formula  space group  system  functional  remark  formation energy [eV per atom]  experiment
Al₃B₃N₅Sb  Amm2, No. 38  -  PET-MAD-S 1.6 (machine-learned potential)  doubtful: it includes the strain energy of another functional's geometry  -0.43  -
wurtzite AlAs  P6₃mc, No. 186  -  PBEsol+SOC  doubtful: it includes the strain energy of another functional's geometry  -0.43  AlAs (cubic, F-43m): formation enthalpy -116.3 kJ/mol (298 K)
KBe2BO3F2  R32  -  DFT (PBEsol)  -  -2.88  -
CoNi₂Al₂  I4/mmm, No. 139  -  MACE-MPA-0 (machine-learned potential)  -  -0.49  -
ordered Mg₀.₅Cd₀.₅CoO₂  Pm, No. 6  -  DFT (PBEsol)  not the ground state  -1.19  -
ordered In₁.₅Ga₁.₅N₂Sb  P3m1, No. 156  -  rVV10  -  -0.11  -
Zr₂TiSe₆  P3̄m1, No. 164  -  rev-vdW-DF2  -  -1.28  -
ordered In₀.₂Ga₀.₄Al₀.₄Sb  R3m, No. 160  -  PET-MAD-S 1.6 (machine-learned potential)  -  -0.23  -
WCrCuAl₅  P4/mmm, No. 123  -  SevenNet-l3i5 (machine-learned potential)  -  -0.17  -
Sc₅Al₂N₇  C2/m, No. 12  -  MACE-MPA-0 (machine-learned potential)  -  -1.68  -
TaWMoAs3  P-6m2  -  PET-OMAD-S (machine-learned potential)  -  -0.26  -
MgCl₂  -  freestanding sheet  DFT (r2SCAN)  -  -2.16  -
Ti₄Ge₃C  Pm, No. 6  -  DFT (PBEsol)  -  -0.26  -
MgAl₂NbO₆  R32, No. 155  -  MACE-MPA-0 (machine-learned potential)  -  -2.76  -
ordered HgSe₀.₂₅Te₀.₇₅  R3m, No. 160  -  DFT (PBE)  -  -0.25  -
hexagonal WC  P-6m2  -  DFT (PBE)  -  -0.21  formation enthalpy -9.1 kcal/mol (hexagonal)
VW₃S₂Se₆  Pm, No. 6  -  r2SCAN+rVV10  doubtful: it includes the strain energy of another functional's geometry  -0.71  -
NbWSe₄  P6̄m2, No. 187  -  PBE+D3(BJ)  -  -0.69  -
rock-salt MoN  -  -  PET-OMAD-S (machine-learned potential)  -  -0.23  MoN (phase not stated): formation enthalpy -70 kJ/mol
Mg₂CdHg₃O₆  P3m1, No. 156  -  DFT (PBE)  -  -1.07  -
LaScO₃  I4/mcm, No. 140  -  DFT (r2SCAN)  -  -3.79  -
ordered Zn₀.₅Cd₀.₅CO₃  R3̄, No. 148  -  DFT (PBE)  doubtful: it includes the strain energy of another functional's geometry  -1.39  -
InAlSe3  Cm  -  r2SCAN+D4  doubtful: it includes the strain energy of another functional's geometry  -0.77  -
BaSr₂Ge₃O₉  P4/mmm, No. 123  -  MACE-MPA-0 (machine-learned potential)  -  -2.30  -
ordered Cd₀.₂₅Zn₀.₇₅S₀.₂₅Te₀.₇₅  Pm, No. 6  -  DFT (PBE)  -  -0.50  -
ordered PbZr₀.₅Hf₀.₅O₃  P4/mmm, No. 123  -  DFT (PBE)  -  -2.45  -
PbSnO₂S  P4/mmm, No. 123  -  DFT (PBE)  -  -0.83  -
PdNi3Ge2Si2  Pm  -  DFT (PBEsol)  doubtful: it includes the strain energy of another functional's geometry  -0.46  -
EuBaTi₂O₆  P4/mmm, No. 123  -  MACE-MPA-0 (machine-learned potential)  -  -3.26  -
TaWSe4  P-6m2  -  DFT (r2SCAN)  doubtful: it includes the strain energy of another functional's geometry  -0.74  -
Hf3V2Te10  P-3m1  -  PBE+D3(BJ)  -  -0.59  -
Fe₄CoPd  Pm, No. 6  -  DFT (PBEsol)  -  0.06  -